monoclinic PdSb$_{2}$S$_{4}$ [P2$_{1}$/c], p-type conduction; HSE06 with spin–orbit coupling; Seebeck coefficient (1e+18 cm⁻³ doping, 300 K): 440 μV/K; Seebeck coefficient (1e+19 cm⁻³ doping, 300 K): 247 μV/K; Seebeck coefficient (1e+20 cm⁻³ doping, 300 K): 89 μV/K; Seebeck coefficient (1e+21 cm⁻³ doping, 300 K): 21 μV/K
triclinic KC$_{6}$O$_{3}$NH$_{2}$Cl$_{2}$ [P$\bar{1}$], p-type conduction; HSE06 with spin–orbit coupling; Seebeck coefficient (1e+18 cm⁻³ doping, 300 K): 632 μV/K; Seebeck coefficient (1e+19 cm⁻³ doping, 300 K): 433 μV/K; Seebeck coefficient (1e+20 cm⁻³ doping, 300 K): 235 μV/K; Seebeck coefficient (1e+21 cm⁻³ doping, 300 K): 57 μV/K
tetragonal NaLi$_{3}$N$_{4}$H$_{8}$ [I$\bar{4}$], p-type conduction; HSE06 with spin–orbit coupling; Seebeck coefficient (1e+18 cm⁻³ doping, 300 K): 809 μV/K; Seebeck coefficient (1e+19 cm⁻³ doping, 300 K): 611 μV/K; Seebeck coefficient (1e+20 cm⁻³ doping, 300 K): 413 μV/K; Seebeck coefficient (1e+21 cm⁻³ doping, 300 K): 219 μV/K
BaLaCuTe2Se [Cmcm], holes; r2SCAN with spin–orbit coupling (remark: The undoped crystal's own electrons and holes change the coefficient by 10 μV/K or more up to 10¹⁸ per cm³ at 900 K, and the second set's often at heavier doping and lower temperature too. Those values hang on the gap, and on giving electrons and holes the same relaxation time. r2SCAN usually makes a gap too narrow. HSE06 gives these bands a gap of 1.22 eV); Seebeck coefficient (1e+18 cm⁻³ doping, 300 K): 461 μV/K; Seebeck coefficient (1e+19 cm⁻³ doping, 300 K): 272 μV/K; Seebeck coefficient (1e+20 cm⁻³ doping, 300 K): 127 μV/K; Seebeck coefficient (1e+21 cm⁻³ doping, 300 K): 37 μV/K
trigonal TeSe$_{2}$ [P$\bar{3}$m1], p-type conduction; HSE06 with spin–orbit coupling; Seebeck coefficient (1e+18 cm⁻³ doping, 300 K): 471 μV/K; Seebeck coefficient (1e+19 cm⁻³ doping, 300 K): 348 μV/K; Seebeck coefficient (1e+20 cm⁻³ doping, 300 K): 176 μV/K; Seebeck coefficient (1e+21 cm⁻³ doping, 300 K): 65 μV/K
monoclinic dicalcium diphosphate (Ca$_{2}$P$_{2}$O$_{7}$) [P2$_{1}$/c], electrons as charge carriers; HSE06 with spin–orbit coupling; Seebeck coefficient (1e+18 cm⁻³ doping, 300 K): -406 μV/K; Seebeck coefficient (1e+19 cm⁻³ doping, 300 K): -215 μV/K; Seebeck coefficient (1e+20 cm⁻³ doping, 300 K): -71 μV/K
triclinic Nb$_{3}$S$_{5}$ [P1], electrons as charge carriers; r2SCAN with spin–orbit coupling (remark: The undoped crystal's own electrons and holes change the coefficient by 10 μV/K or more up to 10²⁰ per cm³ at 300 K, up to 10²¹ at 600 K and up to 10²¹ at 900 K, and the second set's often at heavier doping and lower temperature too. Those values, of which some even have their sign reversed, hang on the overlap, and on giving electrons and holes the same relaxation time. r2SCAN can close a real gap. HSE06 gives these bands no gap); Seebeck coefficient (1e+18 cm⁻³ doping, 300 K): 4 μV/K; Seebeck coefficient (1e+19 cm⁻³ doping, 300 K): -4 μV/K; Seebeck coefficient (1e+20 cm⁻³ doping, 300 K): -63 μV/K; Seebeck coefficient (1e+21 cm⁻³ doping, 300 K): -35 μV/K
MgZnS2 [Pmn21], holes; HSE06 with spin–orbit coupling; Seebeck coefficient (1e+18 cm⁻³ doping, 300 K): 570 μV/K; Seebeck coefficient (1e+19 cm⁻³ doping, 300 K): 375 μV/K; Seebeck coefficient (1e+20 cm⁻³ doping, 300 K): 197 μV/K; Seebeck coefficient (1e+21 cm⁻³ doping, 300 K): 81 μV/K
HgIn4As4Se [R3m], electrons; r2SCAN with spin–orbit coupling (remark: The undoped crystal's own electrons and holes change the coefficient by 10 μV/K or more up to 10¹⁸ per cm³ at 600 K and up to 10¹⁹ at 900 K, and the second set's often at heavier doping and lower temperature too. Those values hang on the gap, and on giving electrons and holes the same relaxation time. r2SCAN usually makes a gap too narrow. HSE06 gives these bands a gap of 0.21 eV); Seebeck coefficient (1e+18 cm⁻³ doping, 300 K): -80 μV/K; Seebeck coefficient (1e+19 cm⁻³ doping, 300 K): -35 μV/K
Al2SeS2 [I41md], electrons; HSE06 with spin–orbit coupling; Seebeck coefficient (1e+18 cm⁻³ doping, 300 K): -368 μV/K; Seebeck coefficient (1e+19 cm⁻³ doping, 300 K): -181 μV/K; Seebeck coefficient (1e+20 cm⁻³ doping, 300 K): -54 μV/K
hexagonal CuMg$_{2}$Ca$_{2}$P$_{3}$ [P6$_{3}$/mmc], p-type conduction; HSE06 with spin–orbit coupling; Seebeck coefficient (1e+18 cm⁻³ doping, 300 K): 492 μV/K; Seebeck coefficient (1e+19 cm⁻³ doping, 300 K): 297 μV/K; Seebeck coefficient (1e+20 cm⁻³ doping, 300 K): 119 μV/K; Seebeck coefficient (1e+21 cm⁻³ doping, 300 K): 14 μV/K
monoclinic plumbic oxide (PbO$_{2}$) [C2/m], electrons as charge carriers; HSE06 with spin–orbit coupling; Seebeck coefficient (1e+18 cm⁻³ doping, 300 K): -281 μV/K; Seebeck coefficient (1e+19 cm⁻³ doping, 300 K): -112 μV/K; Seebeck coefficient (1e+20 cm⁻³ doping, 300 K): -29 μV/K
orthorhombic yttrium borohydride monoammoniate (Y(NH$_{3}$)(BH$_{4}$)$_{3}$) [Cmc2$_{1}$], electrons as charge carriers; r2SCAN with spin–orbit coupling; Seebeck coefficient (1e+18 cm⁻³ doping, 300 K): -565 μV/K; Seebeck coefficient (1e+19 cm⁻³ doping, 300 K): -368 μV/K; Seebeck coefficient (1e+20 cm⁻³ doping, 300 K): -179 μV/K; Seebeck coefficient (1e+21 cm⁻³ doping, 300 K): -34 μV/K
tetragonal Pt$_{4}$Ti$_{2}$HfSb$_{4}$ [I$\bar{4}$2m], p-type conduction; r2SCAN with spin–orbit coupling (remark: The undoped crystal's own electrons and holes change the coefficient by 10 μV/K or more up to 10¹⁹ per cm³ at 900 K, and the second set's often at heavier doping and lower temperature too. Those values hang on the gap, and on giving electrons and holes the same relaxation time. HSE06 gives these bands a gap of 1.36 eV); Seebeck coefficient (1e+18 cm⁻³ doping, 300 K): 587 μV/K; Seebeck coefficient (1e+19 cm⁻³ doping, 300 K): 390 μV/K; Seebeck coefficient (1e+20 cm⁻³ doping, 300 K): 210 μV/K; Seebeck coefficient (1e+21 cm⁻³ doping, 300 K): 84 μV/K
rhombohedral tellurium (Te) [R$\bar{3}$], p-type conduction; r2SCAN with spin–orbit coupling (remark: The undoped crystal's own electrons and holes change the coefficient by 10 μV/K or more up to 10¹⁸ per cm³ at 600 K and up to 10²⁰ at 900 K, and the second set's often at heavier doping and lower temperature too. Those values hang on the gap, and on giving electrons and holes the same relaxation time. r2SCAN usually makes a gap too narrow. HSE06 gives these bands a gap of 0.77 eV); Seebeck coefficient (1e+18 cm⁻³ doping, 300 K): 554 μV/K; Seebeck coefficient (1e+19 cm⁻³ doping, 300 K): 360 μV/K; Seebeck coefficient (1e+20 cm⁻³ doping, 300 K): 191 μV/K; Seebeck coefficient (1e+21 cm⁻³ doping, 300 K): 73 μV/K
monoclinic La$_{2}$O$_{4}$ [C2/m], p-type conduction; HSE06 with spin–orbit coupling; Seebeck coefficient (1e+18 cm⁻³ doping, 300 K): 651 μV/K; Seebeck coefficient (1e+19 cm⁻³ doping, 300 K): 453 μV/K; Seebeck coefficient (1e+20 cm⁻³ doping, 300 K): 264 μV/K; Seebeck coefficient (1e+21 cm⁻³ doping, 300 K): 135 μV/K
orthorhombic TaSr$_{2}$N$_{3}$ [Cmc2$_{1}$], electrons as charge carriers; r2SCAN with spin–orbit coupling; Seebeck coefficient (1e+18 cm⁻³ doping, 300 K): -416 μV/K; Seebeck coefficient (1e+19 cm⁻³ doping, 300 K): -224 μV/K; Seebeck coefficient (1e+20 cm⁻³ doping, 300 K): -74 μV/K; Seebeck coefficient (1e+21 cm⁻³ doping, 300 K): -51 μV/K
Sr2TeF2 [I4/mmm], electrons; r2SCAN with spin–orbit coupling; Seebeck coefficient (1e+18 cm⁻³ doping, 300 K): -601 μV/K; Seebeck coefficient (1e+19 cm⁻³ doping, 300 K): -405 μV/K; Seebeck coefficient (1e+20 cm⁻³ doping, 300 K): -217 μV/K; Seebeck coefficient (1e+21 cm⁻³ doping, 300 K): -57 μV/K
triclinic Al$_{2}$MgCa$_{2}$Si$_{3}$O$_{12}$ [P1], electrons as charge carriers; HSE06 with spin–orbit coupling; Seebeck coefficient (1e+18 cm⁻³ doping, 300 K): -388 μV/K; Seebeck coefficient (1e+19 cm⁻³ doping, 300 K): -198 μV/K; Seebeck coefficient (1e+20 cm⁻³ doping, 300 K): -61 μV/K
orthorhombic In$_{2}$Ba [Imma], electrons as charge carriers; HSE06 with spin–orbit coupling; Seebeck coefficient (1e+18 cm⁻³ doping, 300 K): 1 μV/K; Seebeck coefficient (1e+19 cm⁻³ doping, 300 K): 1 μV/K; Seebeck coefficient (1e+20 cm⁻³ doping, 300 K): -1 μV/K; Seebeck coefficient (1e+21 cm⁻³ doping, 300 K): 0 μV/K
orthorhombic RhScMgO$_{4}$ [Imma], electrons as charge carriers; r2SCAN with spin–orbit coupling; Seebeck coefficient (1e+18 cm⁻³ doping, 300 K): -449 μV/K; Seebeck coefficient (1e+19 cm⁻³ doping, 300 K): -257 μV/K; Seebeck coefficient (1e+20 cm⁻³ doping, 300 K): -112 μV/K; Seebeck coefficient (1e+21 cm⁻³ doping, 300 K): -66 μV/K
rhombohedral YRbS$_{2}$ [R$\bar{3}$m], electrons as charge carriers; HSE06 with spin–orbit coupling; Seebeck coefficient (1e+18 cm⁻³ doping, 300 K): -531 μV/K; Seebeck coefficient (1e+19 cm⁻³ doping, 300 K): -334 μV/K; Seebeck coefficient (1e+20 cm⁻³ doping, 300 K): -153 μV/K; Seebeck coefficient (1e+21 cm⁻³ doping, 300 K): -41 μV/K
cubic caesium lead fluoride [Pm$\bar{3}$m], electrons as charge carriers; HSE06 with spin–orbit coupling; Seebeck coefficient (1e+18 cm⁻³ doping, 300 K): -371 μV/K; Seebeck coefficient (1e+19 cm⁻³ doping, 300 K): -184 μV/K; Seebeck coefficient (1e+20 cm⁻³ doping, 300 K): -56 μV/K
monoclinic Zn$_{2}$Sr$_{3}$P$_{4}$ [C2/m], p-type conduction; r2SCAN with spin–orbit coupling (remark: The undoped crystal's own electrons and holes change the coefficient by 10 μV/K or more up to 10²⁰ per cm³ at 300 K, up to 10²⁰ at 600 K and up to 10²⁰ at 900 K, and the second set's often at heavier doping and lower temperature too. Those values, of which some even have their sign reversed, hang on the overlap, and on giving electrons and holes the same relaxation time. r2SCAN can close a real gap. HSE06 gives these bands a gap of 0.26 eV); Seebeck coefficient (1e+18 cm⁻³ doping, 300 K): -5 μV/K; Seebeck coefficient (1e+19 cm⁻³ doping, 300 K): 2 μV/K; Seebeck coefficient (1e+20 cm⁻³ doping, 300 K): 50 μV/K; Seebeck coefficient (1e+21 cm⁻³ doping, 300 K): 13 μV/K
triclinic Bi$_{2}$La$_{4}$O$_{9}$ [P1], electrons as charge carriers; r2SCAN with spin–orbit coupling; Seebeck coefficient (1e+18 cm⁻³ doping, 300 K): -556 μV/K; Seebeck coefficient (1e+19 cm⁻³ doping, 300 K): -359 μV/K; Seebeck coefficient (1e+20 cm⁻³ doping, 300 K): -178 μV/K; Seebeck coefficient (1e+21 cm⁻³ doping, 300 K): -51 μV/K
orthorhombic calcium metaniobate (CaNb$_{2}$O$_{6}$) [Pbam], electrons as charge carriers; r2SCAN with spin–orbit coupling; Seebeck coefficient (1e+18 cm⁻³ doping, 300 K): -498 μV/K; Seebeck coefficient (1e+19 cm⁻³ doping, 300 K): -302 μV/K; Seebeck coefficient (1e+20 cm⁻³ doping, 300 K): -128 μV/K; Seebeck coefficient (1e+21 cm⁻³ doping, 300 K): -36 μV/K
orthorhombic C2A (Ca$_{2}$Al$_{2}$O$_{5}$) [Ima2], electrons as charge carriers; HSE06 with spin–orbit coupling; Seebeck coefficient (1e+18 cm⁻³ doping, 300 K): -396 μV/K; Seebeck coefficient (1e+19 cm⁻³ doping, 300 K): -206 μV/K; Seebeck coefficient (1e+20 cm⁻³ doping, 300 K): -65 μV/K
rock-salt potassium bromide, p-type conduction; r2SCAN with spin–orbit coupling; Seebeck coefficient (1e+18 cm⁻³ doping, 300 K): 653 μV/K; Seebeck coefficient (1e+19 cm⁻³ doping, 300 K): 455 μV/K; Seebeck coefficient (1e+20 cm⁻³ doping, 300 K): 262 μV/K; Seebeck coefficient (1e+21 cm⁻³ doping, 300 K): 101 μV/K
tetragonal calcium squarate (CaC$_{4}$O$_{4}$) [I4$_{1}$/amd], p-type conduction; r2SCAN with spin–orbit coupling; Seebeck coefficient (1e+18 cm⁻³ doping, 300 K): 771 μV/K; Seebeck coefficient (1e+19 cm⁻³ doping, 300 K): 572 μV/K; Seebeck coefficient (1e+20 cm⁻³ doping, 300 K): 374 μV/K; Seebeck coefficient (1e+21 cm⁻³ doping, 300 K): 177 μV/K
triclinic Cu$_{2}$BaGeSeS$_{3}$ [P1], p-type conduction; HSE06 with spin–orbit coupling; Seebeck coefficient (1e+18 cm⁻³ doping, 300 K): 435 μV/K; Seebeck coefficient (1e+19 cm⁻³ doping, 300 K): 242 μV/K; Seebeck coefficient (1e+20 cm⁻³ doping, 300 K): 85 μV/K; Seebeck coefficient (1e+21 cm⁻³ doping, 300 K): 21 μV/K
tetragonal TiZr$_{2}$O$_{6}$ [P4$_{2}$/mnm], electrons as charge carriers; HSE06 with spin–orbit coupling; Seebeck coefficient (1e+18 cm⁻³ doping, 300 K): -753 μV/K; Seebeck coefficient (1e+19 cm⁻³ doping, 300 K): -555 μV/K; Seebeck coefficient (1e+20 cm⁻³ doping, 300 K): -357 μV/K; Seebeck coefficient (1e+21 cm⁻³ doping, 300 K): -169 μV/K
Ag6Te2Se [C2/m], electrons; HSE06 with spin–orbit coupling; Seebeck coefficient (1e+18 cm⁻³ doping, 300 K): -177 μV/K; Seebeck coefficient (1e+19 cm⁻³ doping, 300 K): -82 μV/K; Seebeck coefficient (1e+20 cm⁻³ doping, 300 K): -24 μV/K